DFT results

Q: What does r2SCAN+rVV10 give for CeAg₂RbCl₈ (P1̄)?
A: The spacing between the uppermost valence band and the next one of like spin is 0.02 eV.

Task: estimate the r2SCAN+U result for FeTe2O5 (Pna21).
Answer: spacing between the uppermost valence band and the next one of like spin 0.00 eV

Q: What does r²SCAN give for TaTmEu₂O₆ (C2/m)?
A: The spacing between the uppermost valence band and the next one of like spin is 0.00 eV.

Q: What does r2SCAN+rVV10 give for PbInPuCl6 (P-31c)?
A: The spacing between the uppermost valence band and the next one of like spin is 0.00 eV and the energy separation between the spin-up and spin-down valence-band maxima is 0.85 eV.

Q: What does r2SCAN+U give for pseudobrookite-type Ti₂CoO₅?
A: The spacing between the uppermost valence band and the next one of like spin is 0.00 eV.

Task: estimate the r2SCAN+U result for BaCe(CO3)2F (R-3m).
Answer: spacing between the uppermost valence band and the next one of like spin 0.00 eV and energy separation between the spin-up and spin-down valence-band maxima 1.83 eV

Task: estimate the r²SCAN result for TcTlNaF₆ (P3̄1c).
Answer: spacing between the uppermost valence band and the next one of like spin 0.00 eV

Q: What does r2SCAN+rVV10 give for Sn₂PuKBr₈ (P2/m)?
A: The spacing between the uppermost valence band and the next one of like spin is 0.13 eV and the energy separation between the spin-up and spin-down valence-band maxima is 0.56 eV.

Q: What does r2SCAN+rVV10 give for RbTl2USe4 (P2/m)?
A: The spacing between the uppermost valence band and the next one of like spin is 0.01 eV.

Q: What does r²SCAN give for AmGaO₃ (P6₃/mmc)?
A: The spacing between the uppermost valence band and the next one of like spin is 0.00 eV.

Q: What does r2SCAN+U give for FeCsF₄ (Pmma)?
A: The spacing between the uppermost valence band and the next one of like spin is 0.00 eV.

Q: What does r2SCAN+U give for Mn₃CeBa₄O₁₂ (R3̄m)?
A: The spacing between the uppermost valence band and the next one of like spin is 0.06 eV.